Calculated properties

SnZn3O4 (C2/m) by DFT-r2SCAN → lowest optical phonon frequency at Γ (imaginary shown as negative) -136.9 cm^-1
ordered Sn0.25Si0.75 (Pmn21) by DFT-r2SCAN → lowest optical phonon frequency at Γ (imaginary shown as negative) 57.80 cm^-1
Zr4CP4 (I4/mmm), -0.75% biaxial strain in the (001) plane by DFT-PBEsol → lowest optical phonon frequency at Γ (imaginary shown as negative) 26.85 cm^-1
WC (Fm-3m), -1.5% biaxial strain in the (110) plane, other dimensions held by MACE-MPA-0 (machine-learned potential) → lowest optical phonon frequency at Γ (imaginary shown as negative) 103.9 cm^-1
Ga2AlP3 (I-4m2), +1.5% biaxial strain in the (001) plane, other dimensions held by DFT-PBEsol → lowest optical phonon frequency at Γ (imaginary shown as negative) 99.23 cm^-1
Zn2Sc2O5 (P63/mmc) by SevenNet-0 (machine-learned potential) → lowest optical phonon frequency at Γ (imaginary shown as negative) 37.78 cm^-1
stannite-type Cu2ZnSiS4 by MACE-MPA-0 (machine-learned potential) → lowest optical phonon frequency at Γ (imaginary shown as negative) 79.86 cm^-1
1T-NbTe2 (P-3m1) by vdW-DF-C09 → lowest optical phonon frequency at Γ (imaginary shown as negative) 115.6 cm^-1
CdHgTe2 (P3m1) by DFT-r2SCAN → lowest optical phonon frequency at Γ (imaginary shown as negative) 22.08 cm^-1
hexagonal LaBr3, +2.4% biaxial strain in the (0001) plane by DFT-PBEsol → lowest optical phonon frequency at Γ (imaginary shown as negative) 67.69 cm^-1, average high-frequency dielectric constant 4.534, mean long-wavelength refractive index 2.129, Δn (ne − no) 0.112 [observed: LaBr3 (P63/m): refractive index = 2.1 (Ce-doped)]
HgInGaS4 (Aem2) by PET-OMat-S (machine-learned potential) → lowest optical phonon frequency at Γ (imaginary shown as negative) 21.22 cm^-1
Mn3RhN (Pm-3m), at 3 GPa by DFT-r2SCAN → lowest optical phonon frequency at Γ (imaginary shown as negative) -171.4 cm^-1
CoNiAs2 (P-3m1), -2.4% uniaxial strain along [11-20], other dimensions held by PET-MAD-S 1.6 (machine-learned potential) → lowest optical phonon frequency at Γ (imaginary shown as negative) 130.1 cm^-1
w-BN (P63mc), +3% biaxial strain in the (0001) plane by DFT-PBEsol → lowest optical phonon frequency at Γ (imaginary shown as negative) 464.6 cm^-1, average high-frequency dielectric constant 4.628 [observed: unstrained BN (cubic, F-43m): electronic permittivity = 4.5 (300 K)]
hexagonal NbB2, +2.4% biaxial strain in the (0001) plane by PET-OMAD-S (machine-learned potential) → lowest optical phonon frequency at Γ (imaginary shown as negative) 398.5 cm^-1
Na4Au3 (Cmmm) by MACE-MPA-0 (machine-learned potential) → lowest optical phonon frequency at Γ (imaginary shown as negative) 21.29 cm^-1
tetradymite-type Sb2SeTe2 by rev-vdW-DF2 → lowest optical phonon frequency at Γ (imaginary shown as negative) 45.60 cm^-1
TaW (Cmmm) by DFT-PBEsol → lowest optical phonon frequency at Γ (imaginary shown as negative) 139.8 cm^-1
2H-SnS2 (P-3m1) by PBE+D3(BJ) → lowest optical phonon frequency at Γ (imaginary shown as negative) 202.9 cm^-1
Sn2BiTaO6 (Amm2) by MACE-MPA-0 (machine-learned potential) → lowest optical phonon frequency at Γ (imaginary shown as negative) 47.60 cm^-1
Ga2AlN3 (R3), +1.2% biaxial strain in the (0001) plane by DFT-PBE → lowest optical phonon frequency at Γ (imaginary shown as negative) 153.5 cm^-1, average high-frequency dielectric constant 5.510
ordered Hf0.5Zr0.5WRe (Imm2) by SevenNet-0 (machine-learned potential) → lowest optical phonon frequency at Γ (imaginary shown as negative) 21.47 cm^-1
Ge2SnTiO6 (P4mm) by MACE-MPA-0 (machine-learned potential) → lowest optical phonon frequency at Γ (imaginary shown as negative) -122.5 cm^-1
SiC (R-3m), +1.6% uniaxial strain along [11-20] by MEAM (force field) → lowest optical phonon frequency at Γ (imaginary shown as negative) 324.0 cm^-1
SnGe2C (P-6m2) by PET-OMAD-S (machine-learned potential) → lowest optical phonon frequency at Γ (imaginary shown as negative) 49.07 cm^-1
trigonal Te, -1% biaxial strain in the (0001) plane by DFT-PBEsol → lowest optical phonon frequency at Γ (imaginary shown as negative) 79.84 cm^-1
Al2NP (P3m1), -1.2% biaxial strain in the (0001) plane by DFT-PBE → lowest optical phonon frequency at Γ (imaginary shown as negative) 144.8 cm^-1
InTe (P-6m2) by SevenNet-l3i5+D3(BJ) (machine-learned potential) → lowest optical phonon frequency at Γ (imaginary shown as negative) 19.43 cm^-1
NiCu3 (Pm-3m), on the lattice of PtCu3 by DFT-PBEsol → lowest optical phonon frequency at Γ (imaginary shown as negative) 147.9 cm^-1
FePtPdNi (Pmmm) by PET-OMat-S (machine-learned potential) → lowest optical phonon frequency at Γ (imaginary shown as negative) 114.1 cm^-1
HfSiCSn (Pmm2) by PET-OMAD-S (machine-learned potential) → lowest optical phonon frequency at Γ (imaginary shown as negative) 57.62 cm^-1
Li2AgSb (Cmcm), +1.6% biaxial strain in the (001) plane by DFT (LDA) → lowest optical phonon frequency at Γ (imaginary shown as negative) 22.09 cm^-1